Computed values

crystal  space group  functional  intraband plasma frequency [eV]  root-mean-square Fermi velocity [×10⁵ m/s]  ρ$_0$ × λ [×10⁻¹⁶ Ω m²]  smallest principal plasma frequency [eV]  maximum Drude plasma frequency [eV]  figure of merit ρλ along the optimal transport axis [×10⁻¹⁶ Ω m²]
rhombohedral intermetallic Ba$_2$Mg$_6$ZnAl  R$\bar{3}$m, #166  r2SCAN  2.42  3.88  35.0  1.94  2.62  29.7